DFT results

| crystal | space group | case | theory | remark | result |
|---|---|---|---|---|---|
| Sc4Te5S | C2/m | - | r2SCAN+rVV10 | - | pressure dependence ∂νi/∂P of the highest-frequency vibration 3.0 cm-1/GPa; Gruneisen parameter of the highest phonon mode 0.45; lowest mode Grüneisen constant from 50 cm-1 upwards 0.45; K0 43 GPa |
| Ba2NiO4 | I4/mmm | at 300 K | r2SCAN+U | metallic, and in good metals electrons carry most of the heat; the lattice part leaves out scattering by electrons, so may be too high | lattice thermal conductivity along the a axis within a single 100 nm grain 4.0 W/(m K); b-axis κph within one 100 nm crystallite 4.0 W/(m K); lattice thermal conductivity along the c axis within a single 100 nm grain 2.0 W/(m K) |
| Ni₄Zr₃Sb₂As₂ | I4̄2m | - | r2SCAN + spin-orbit coupling | The undoped crystal's own electrons and holes change the coefficient by 10 μV/K or more up to 10¹⁸ per cm³ at 600 K and up to 10²⁰ at 900 K, and the second set's often at heavier doping and lower temperature too. Those values, of which some even have their sign reversed, hang on the gap, and on giving electrons and holes the same relaxation time. r2SCAN usually makes a gap too narrow. HSE06 gives these bands a gap of 0.75 eV | relaxation-time-normalized electrical conductivity of the undoped crystal parallel to the a axis at 300 K 2.6e-05 ×10¹⁸ per Ω m s; relaxation-time-normalized electrical conductivity of the undoped crystal parallel to the a axis at 600 K 0.024 ×10¹⁸ per Ω m s; relaxation-time-normalized electrical conductivity of the undoped crystal parallel to the a axis at 900 K 0.32 ×10¹⁸ per Ω m s; intrinsic c-axis conductivity per unit relaxation time (σc/τ) at T = 300 K 1.3e-05 ×10¹⁸ per Ω m s; intrinsic c-axis conductivity per unit relaxation time (σc/τ) at T = 600 K 0.020 ×10¹⁸ per Ω m s; intrinsic c-axis conductivity per unit relaxation time (σc/τ) at T = 900 K 0.32 ×10¹⁸ per Ω m s |
| RhScCa₃O₆ | R3̄c | - | r2SCAN | - | root mean square atomic displacement (O, ∥ c, 298 K) 0.075 Å; rms vibrational amplitude of oxygen in a direction perpendicular to c at 298 K 0.088 Å |
| C14 Fe₂Ta | - | - | r2SCAN | - | per-axis rms displacement of Ta atoms from equilibrium at 298 K 0.065 Å; per-axis rms displacement of Fe atoms from equilibrium at 298 K 0.060 Å |
| SnMg₂GeN₄ | Pmn2₁ | holes | r2SCAN + spin-orbit coupling | - | thermoelectric power (TEP) at 900 K with doping of 1e+18 per cubic centimetre 827 uV/K; thermoelectric power (TEP) at 900 K with doping of 1e+19 per cubic centimetre 628 uV/K; thermoelectric power (TEP) at 900 K with doping of 1e+20 per cubic centimetre 430 uV/K; thermoelectric power (TEP) at 900 K with doping of 1e+21 per cubic centimetre 234 uV/K |
| TiCr₂S₄ | C2/m | - | r2SCAN | - | first moment of the normalized phonon density of states 241 cm^-1; Debye temperature θD from the average phonon frequency 463 K; largest phonon band gap 0 cm^-1; ZPVE 44.9 meV atom⁻¹; specific heat at constant volume at 298 K 0.553 J/(g K) |
| ordered Hg₀.₅Cd₀.₅Te | R3m | - | HSE06 + spin-orbit coupling | - | 300 K conductivity-to-relaxation-time ratio (undoped) 0.0021 ×10¹⁸ per Ω m s; 600 K conductivity-to-relaxation-time ratio (undoped) 0.12 ×10¹⁸ per Ω m s; 900 K conductivity-to-relaxation-time ratio (undoped) 0.53 ×10¹⁸ per Ω m s |
| CaMn2O4-type Mn₃O₄ | - | temp. 600 K | r2SCAN+U | - | 3rd-order/2nd-order force ratio in percent for thermal displacements with classical statistics 21; percentage of the inverse lifetime of heat-carrying phonons due to four-phonon collisions 19; coherence contribution to lattice thermal conductivity in percent 33 |
| TaCuAg₂Te₄ | P4̄2m | - | r2SCAN+rVV10 and r2SCAN | - | Fröhlich coupling constant α for electrons 0.251; electron polaron binding energy Ep 3.6 meV; polaron-renormalized electron effective mass 1.0 m₀; Fröhlich electron-phonon coupling parameter for holes 0.190; binding energy E_pol of a hole polaron 2.8 meV; polaron mass for holes 0.57 m₀ |
| In4As3P | P-43m | at 600 K | r2SCAN+rVV10 | - | median free path ℓ of the phonons that carry heat 250 nm; median group velocity of heat-carrying phonons 2.2 km/s; κ-weighted median phonon relaxation time 120 ps |
| Sm2TiO5 | Pnma | - | r2SCAN | - | mean Sm on-site force constant 216 N/m; mean Ti on-site force constant 475 N/m; mean O on-site force constant 192 N/m |
| PtP2O7 | P21/c | electrons | HSE06 + spin-orbit coupling | - | thermoelectric power (TEP) at 900 K with doping of 1e+18 per cubic centimetre -710 uV/K; thermoelectric power (TEP) at 900 K with doping of 1e+19 per cubic centimetre -512 uV/K; thermoelectric power (TEP) at 900 K with doping of 1e+20 per cubic centimetre -318 uV/K; thermoelectric power (TEP) at 900 K with doping of 1e+21 per cubic centimetre -148 uV/K |
| Lu2ZrO5 | Cmcm | at 300 K | r2SCAN | - | κph 12 W/(m K); kL (no isotope scattering) 12 W/(m K); κ_lat (grain size 100 nm) 6.4 W/(m K); lattice heat diffusivity 5.4 mm²/s; constant-volume volumetric heat capacity ρc_v 2.19 MJ/(m³ K); heat-capacity-weighted anharmonic linewidth (% of frequency) 1.7 |
| InZr₂C MAX phase | - | - | r2SCAN | - | plasma frequency 3.8 eV; RMS Fermi speed 0.63 ×10⁶ m/s; ω_log 22 meV; coupling-weighted RMS phonon energy 32 meV; λ⟨ω²⟩ 180 meV²; phonon energy ħω where cumulative λ(ω) reaches λ/2 22 meV |
| Ag₃SO₄F | P4̄3m | - | r2SCAN | - | maximum thickness-shear electromechanical coupling coefficient k² 27.1 %; maximum effective transverse piezoelectric coefficient e31,f 0.76 C/m²; maximum piezoelectric energy-harvesting figure of merit (FOM) 7.1 GPa |
| Fe₂GeS₄ | Pnma | temp. 600 K | r2SCAN | - | κph 1.3 W/(m K); kL (no isotope scattering) 1.3 W/(m K); κ_lat (grain size 100 nm) 1.1 W/(m K); lattice heat diffusivity 0.59 mm²/s; constant-volume volumetric heat capacity ρc_v 2.16 MJ/(m³ K); heat-capacity-weighted anharmonic linewidth (% of frequency) 6.3 |
| BaZr(BO3)2 | R-3c | at 300 K | r2SCAN | - | lattice thermal conductivity along the a axis within a single 100 nm grain 2.0 W/(m K); b-axis κph within one 100 nm crystallite 2.0 W/(m K); lattice thermal conductivity along the c axis within a single 100 nm grain 1.2 W/(m K) |
| IrTiBaO₆ | P312 | temp. 600 K | r2SCAN | - | 3rd-order/2nd-order force ratio in percent for thermal displacements with classical statistics 23; percentage of the inverse lifetime of heat-carrying phonons due to four-phonon collisions 17; coherence contribution to lattice thermal conductivity in percent 23 |
| NbSbO₄ | Pnna | conduction-band electrons | HSE06 + spin-orbit coupling | - | thermoelectric power (TEP) at 900 K with doping of 1e+18 per cubic centimetre -765 uV/K; thermoelectric power (TEP) at 900 K with doping of 1e+19 per cubic centimetre -567 uV/K; thermoelectric power (TEP) at 900 K with doping of 1e+20 per cubic centimetre -369 uV/K; thermoelectric power (TEP) at 900 K with doping of 1e+21 per cubic centimetre -184 uV/K |
| BaSb₂B₂O₇ | R32 | - | r2SCAN | - | elastic modulus c11 184 GPa; elastic modulus c12 70.3 GPa; elastic modulus c13 47.8 GPa; elastic modulus c33 94.5 GPa; elastic modulus c44 22.5 GPa; elastic modulus c14 5.9 GPa |
| Cu₂Bi₂O₂SeS | P4mm | conduction-band electrons | r2SCAN + spin-orbit coupling | The undoped crystal's own electrons and holes change the coefficient by 10 μV/K or more up to 10¹⁹ per cm³ at 600 K and up to 10¹⁹ at 900 K, and the second set's often at heavier doping and lower temperature too. Those values hang on the gap, and on giving electrons and holes the same relaxation time. r2SCAN usually makes a gap too narrow. HSE06 gives these bands a gap of 0.82 eV | largest ratio of power factor to scattering time at 300 K 8.7 ×10¹⁰ W/(m K² s); largest ratio of power factor to scattering time at 600 K 29 ×10¹⁰ W/(m K² s); largest ratio of power factor to scattering time at 900 K 51 ×10¹⁰ W/(m K² s) |
| SnHgS | Cmcm | conduction-band electrons | HSE06 + spin-orbit coupling | - | thermoelectric power (TEP) at 900 K with doping of 1e+18 per cubic centimetre -16 uV/K; thermoelectric power (TEP) at 900 K with doping of 1e+19 per cubic centimetre -17 uV/K; thermoelectric power (TEP) at 900 K with doping of 1e+20 per cubic centimetre -26 uV/K; thermoelectric power (TEP) at 900 K with doping of 1e+21 per cubic centimetre -38 uV/K |
| VFe₂Se₄ | C2/m | - | r2SCAN+rVV10 | has imaginary modes | most imaginary phonon frequency -43 cm^-1; phonon cut-off frequency ν_max 253 cm^-1 |